DFT results

We ran r2SCAN on HSE06 geometries on V_C–B_C in 3C-SiC (No. 216) (3C polytype, charge 0, spin 1/2, about Cs symmetry, nucleus: C with 4 Si at 1.86 to 1.89 Å, 3.56 Å from the atom with the most spin, mean of 2 alike) and found that its net spin within the atom's Voronoi cell is 0.031 electrons.
When F_O–Al_Zr in ordered Hf0.5Zr0.5O2 (No. 7) (polar orthorhombic phase, Hf and Zr in alternate (001) planes, charge +1, spin 1/2, on the O site with 2 Hf and 1 Zr at a mean 2.11 Å, about C1 symmetry, nucleus: Hf with 7 O at 2.05 to 2.29 Å, 3.64 Å from the atom with the most spin) is calculated with r2SCAN on HSE06 geometries (remark: a lower, rearranged state exists), the net spin within the atom's Voronoi cell is -0.001 electrons.
We ran r2SCAN on HSE06 geometries on Hf_Si–Hf_Si in β-Si3N4 (No. 176) (charge -1, spin 1/2, about C1 symmetry, nucleus: Hf with 5 N at 1.98 to 2.79 Å, part of the defect and with the most spin, mean of 2 alike) and found that its net spin within the atom's Voronoi cell is 0.279 electrons.
When Si_As–Ga_As in cubic GaAs (charge 0, spin 1/2, about C1 symmetry, nucleus: Ga with 3 As at 2.42 to 2.49 Å and 1 Ga at 2.50 Å, 2.5 Å from the atom with the most spin) is calculated with PBEsol on HSE06 geometries (remark: sensitive to the k-mesh), the net spin within the atom's Voronoi cell is 0.077 electrons.
When Si_Ge–S_Ge in diamond-cubic Ge (No. 227) (at the measured lattice, charge +1, spin 1/2, about Cs symmetry, nucleus: Ge with 4 Ge at 2.44 to 2.45 Å, 3.92 Å from the atom with the most spin, mean of 2 alike) is calculated with PBEsol on HSE06 geometries, the net spin within the atom's Voronoi cell is 0.022 electrons.
When C_O–C_O in polar orthorhombic HfO2 (No. 29) (charge -1, spin 1/2, on the O site with 4 Hf at a mean 2.18 Å and the O site with 4 Hf at a mean 2.18 Å, about C1 symmetry, nucleus: Hf with 5 O at 2.07 to 2.22 Å and 2 C at 2.14 to 2.18 Å, 2.18 Å from the atom with the most spin) is calculated with PBEsol on HSE06 geometries (remark: the electron may be partly the host's own), the net spin within the atom's Voronoi cell is -0.003 electrons.
When Li_i–Mn_Ga in wurtzite GaN (No. 186) (charge +1, spin 2, about C1 symmetry, nucleus: Ga with 4 N at 1.93 to 1.96 Å, 3.01 Å from the atom with the most spin) is calculated with r2SCAN on HSE06 geometries, the net spin within the atom's Voronoi cell is 0.009 electrons.
When C on O's site next to Sn on Ga's site in beta-Ga2O3 (C2/m) (charge 0, spin 1/2, on the Ga site with 6 O at a mean 2.00 Å and the O site with 3 Ga at a mean 1.87 Å, about Cs symmetry, nucleus: Sn with 1 C at 2.01 Å and 5 O at 2.05 to 2.18 Å, part of the defect, 2.01 Å from the atom with the most spin) is calculated with r2SCAN on HSE06 geometries (remark: this charge is never the stable one), the net spin within the atom's Voronoi cell is 0.006 electrons.
When B_N in BN (No. 216) (charge +1, spin 1/2, about Cs symmetry, nucleus: B with 3 B at 1.60 to 1.73 Å, part of the defect and with the most spin) is calculated with r2SCAN on HSE06 geometries (remark: the ground state is unsure), the net spin within the atom's Voronoi cell is 0.347 electrons.
We ran HSE06 on Co on Si's site in zinc-blende SiGe (F-43m) (an ordered alloy, charge -2, spin 3/2, about Td symmetry, nucleus: Si with 4 Ge at 2.39 to 2.40 Å, 7.86 Å from the atom with the most spin, mean of 12 alike) and found that its net spin within the atom's Voronoi cell is 0.005 electrons, its s contribution to the site's PAW-sphere spin magnetisation is 0.001 electrons and its p-orbital spin population in the atom's PAW sphere is 0.002 electrons.
We ran DD-PBE0 on HSE06 geometries on Hf on Y's site next to Zr on Y's site in cubic Y2O3 (Ia-3) (charge +1, spin 1/2, on the Y site with 6 O at a mean 2.28 Å and the Y site with 6 O at a mean 2.28 Å, about C1 symmetry, nucleus: Zr with 6 O at 2.11 to 2.26 Å, part of the defect and with the most spin) and found that its net spin within the atom's Voronoi cell is 0.302 electrons.
We ran PBEsol on HSE06 geometries on F on O's site next to Ge on La's site in hexagonal La2O3 (P-3m1) (charge +1, spin 1/2, on the O site with 6 La at a mean 2.73 Å, about Cs symmetry, nucleus: La with 7 O at 2.34 to 2.69 Å, 3.47 Å from the atom with the most spin, mean of 2 alike) (remark: this charge is never the stable one) and found that its net spin within the atom's Voronoi cell is 0.008 electrons.
We ran r2SCAN on HSE06 geometries on Co_i–Sn_Si in Si-I (charge +1, spin 1, about C2v symmetry, nucleus: Si with 4 Si at 2.36 to 2.39 Å and 1 Co at 2.70 Å, 2.7 Å from the atom with the most spin) and found that its net spin within the atom's Voronoi cell is -0.010 electrons.
When zirconium-site vanadium in monoclinic ZrO2 (charge -1, spin 1, about C1 symmetry, nucleus: V with 7 O at 2.02 to 2.33 Å, part of the defect and with the most spin) is calculated with r2SCAN on HSE06 geometries, the net spin within the atom's Voronoi cell is 1.871 electrons.
We ran HSE06 on Mo on C's site in C (Fd-3m) (charge 0, spin 1, about Td symmetry, nucleus: Mo with 12 C at 1.86 to 2.59 Å, part of the defect and with the most spin) and found that its net spin within the atom's Voronoi cell is 1.474 electrons, its s contribution to the site's PAW-sphere spin magnetisation is 0.010 electrons, its p-orbital spin population in the atom's PAW sphere is -0.008 electrons and its d-orbital spin population in the atom's PAW sphere is 1.367 electrons.
When Rh_Al in alpha-Al2O3 (charge +1, spin 1/2, about C1 symmetry, nucleus: Rh with 6 O at 1.94 to 1.98 Å, part of the defect and with the most spin) is calculated with PBEsol on HSE06 geometries, the net spin within the atom's Voronoi cell is 0.596 electrons.